First-principles data

formula, system, theory, remark, energy relative to the rutile phase [meV per formula unit]
α-PbO2 phase of TiO2 with 1 tin in place of titanium per 8 formula units, stress σ = 0, r²SCAN+rVV10, this method missed its lab check; these methods wrongly put other TiO2 phases below rutile; the α-PbO2-type cell's phonons weren't tested, -32.7
α-PbO2-type TiO2 with 4 F substituted for O and 1 Ti vacancy per 8 formula units, "lowest-energy configuration found, zero stress", DFT-PBEsol, the same calculation in r2SCAN+rVV10 missed its lab check; these methods wrongly put other TiO2 phases below rutile; the α-PbO2-type cell's phonons weren't tested, 8.5
anatase cell of 8 TiO2 units with 1 Lu and 1 Ta occupying Ti positions, "lowest-energy configuration found, zero stress", DFT-PBEsol, the same calculation in r2SCAN+rVV10 missed its lab check; these methods wrongly put other TiO2 phases below rutile, -56.2
α-PbO2 phase of TiO2 with 1 Zn substituting for Ti and 2 F for O per 8-formula-unit cell, "lowest-energy configuration found, zero stress", HSE06 on r²SCAN+rVV10 geometries, the same calculation in r2SCAN+rVV10 missed its lab check; these methods wrongly put other TiO2 phases below rutile; the α-PbO2-type cell's phonons weren't tested, 18.7
α-PbO2 phase of TiO2 with 1 Al substituting for Ti and 1 F for O per 16-formula-unit cell, "lowest-energy configuration found, zero stress", DFT (LDA), the same calculation in r2SCAN+rVV10 missed its lab check; these methods wrongly put other TiO2 phases below rutile; the α-PbO2-type cell's phonons weren't tested, -19.0
α-PbO2 phase of TiO2 with 1 Ca substituting for Ti and 2 F for O per 8-formula-unit cell, "lowest-energy configuration found, zero stress", DFT-PBEsol, the same calculation in r2SCAN+rVV10 missed its lab check; these methods wrongly put other TiO2 phases below rutile; the α-PbO2-type cell's phonons weren't tested, -23.8
anatase SnO2, stress-free, HSE06 on r²SCAN+rVV10 geometries, the same calculation in r2SCAN+rVV10 missed its lab check, 199.1
brookite TiO2 alloyed with Hf on the Ti sublattice (1 Hf per 16 formula units), stress σ = 0, DFT (LDA), the same calculation in r2SCAN+rVV10 missed its lab check; these methods wrongly put other TiO2 phases below rutile; the brookite cell's phonons weren't tested, -33.0
α-PbO2 phase of TiO2 with 2 zirconium in place of titanium per 8 formula units, "one quasi-random structure, cell and atomic positions fully optimized", HSE06 on r²SCAN+rVV10 geometries, the same calculation in r2SCAN+rVV10 missed its lab check; these methods wrongly put other TiO2 phases below rutile; the α-PbO2-type cell's phonons weren't tested, -39.0
α-PbO2 phase of TiO2 with 1 Lu substituting for Ti and 1 F for O per 8-formula-unit cell, "lowest-energy configuration found, zero stress", r²SCAN+rVV10, this method missed its lab check; these methods wrongly put other TiO2 phases below rutile; the α-PbO2-type cell's phonons weren't tested, -32.5
brookite TiO2 alloyed with Te on the Ti sublattice (1 Te per 8 formula units), stress σ = 0, HSE06 on r²SCAN+rVV10 geometries, the same calculation in r2SCAN+rVV10 missed its lab check; these methods wrongly put other TiO2 phases below rutile; the brookite cell's phonons weren't tested, -51.9
α-PbO2-type TiO2 with 1 Sr for Ti and 2 Ta for Ti in 8 formula units, "lowest arrangement found, stress-free", DFT-PBEsol, the same calculation in r2SCAN+rVV10 missed its lab check; the α-PbO2-type cell is partly reconstructed; these methods wrongly put other TiO2 phases below rutile; the α-PbO2-type cell's phonons weren't tested, -93.7
α-PbO2-type TiO2 with 1 Al for Ti and 1 Ta for Ti in 8 formula units, "lowest arrangement found, stress-free", DFT (LDA), the same calculation in r2SCAN+rVV10 missed its lab check; these methods wrongly put other TiO2 phases below rutile; the α-PbO2-type cell's phonons weren't tested, -32.3
anatase cell of 8 TiO2 units with 4 Sc and 4 Ta occupying Ti positions, "lowest-energy configuration found, zero stress", r²SCAN+rVV10, this method missed its lab check; these methods wrongly put other TiO2 phases below rutile, 43.3
brookite TiO2 with 1 Al for Ti and 1 Sb for Ti in 8 formula units, "lowest-energy configuration found, zero stress", DFT-PBEsol, the same calculation in r2SCAN+rVV10 missed its lab check; these methods wrongly put other TiO2 phases below rutile; the brookite cell's phonons weren't tested, 5.3
brookite-phase TiO2 with 2 gadolinium substituted for titanium and 1 oxygen vacancy for every 8 formula units, "lowest-energy configuration found, zero stress", DFT-PBEsol, the same calculation in r2SCAN+rVV10 missed its lab check; the brookite cell is partly reconstructed; these methods wrongly put other TiO2 phases below rutile; the brookite cell's phonons weren't tested, -171.4
brookite TiO2 with 4 Al for Ti and 2 O vacancies in 16 formula units, "lowest-energy configuration found, zero stress", DFT-PBEsol, the same calculation in r2SCAN+rVV10 missed its lab check; these methods wrongly put other TiO2 phases below rutile; the brookite cell's phonons weren't tested, -9.8
brookite TiO2 alloyed with Te on the Ti sublattice (2 Te per 8 formula units), "one quasi-random structure, cell and atomic positions fully optimized", r²SCAN+rVV10, this method missed its lab check; these methods wrongly put other TiO2 phases below rutile; the brookite cell's phonons weren't tested, -19.3
α-PbO2-type TiO2 with 2 Nd substituted for Ti and 1 O vacancy per 8 formula units, "lowest-energy configuration found, zero stress", DFT-PBEsol, the same calculation in r2SCAN+rVV10 missed its lab check; the rutile cell is partly reconstructed; the α-PbO2-type cell is probably only metastable; the α-PbO2-type cell is partly reconstructed; these methods wrongly put other TiO2 phases below rutile; the α-PbO2-type cell's phonons weren't tested, -144.0
Sc-doped anatase TiO2 (3 Sc substituting for Ti and 1 interstitial Sc per 16 formula units), "lowest-energy configuration found, zero stress", DFT (LDA), the same calculation in r2SCAN+rVV10 missed its lab check; the rutile cell can't hold a distortion that may lower it; these methods wrongly put other TiO2 phases below rutile, -13.6
anatase TiO2 with 1 Sr for Ti and 2 interstitial H in 16 formula units, "lowest arrangement found, stress-free", r²SCAN+rVV10, this method missed its lab check; the rutile cell can't hold a distortion that may lower it; these methods wrongly put other TiO2 phases below rutile, -19.5
α-PbO2-type TiO2 with 2 Er substituted for Ti and 1 O vacancy per 16 formula units, "lowest-energy configuration found, zero stress", r²SCAN+rVV10, this method missed its lab check; the rutile cell can't hold a distortion that may lower it; the α-PbO2-type cell is partly reconstructed; these methods wrongly put other TiO2 phases below rutile; the α-PbO2-type cell's phonons weren't tested, -43.7
Sc-doped anatase TiO2 with 2 Sc on the Ti sublattice and 2 H at interstitial sites per 8 f.u., "lowest-energy configuration found, zero stress", r²SCAN+rVV10, this method missed its lab check; these methods wrongly put other TiO2 phases below rutile, 46.5
brookite TiO2 alloyed with Sn on the Ti sublattice (3 Sn per 8 formula units), "one quasi-random structure, cell and atomic positions fully optimized", DFT (LDA), the same calculation in r2SCAN+rVV10 missed its lab check; these methods wrongly put other TiO2 phases below rutile; the brookite cell's phonons weren't tested, 37.1